Calculated properties

formula & space group & functional & remark & electronic DOS in a window of about ±0.4 eV centered on the Fermi energy [states/eV per atom] \\
\hline
TiAu4 & C2/m & MN15-L & doubtful: the average over energy may be far from the value at the Fermi level itself, and can even change the other way & 0.621 \\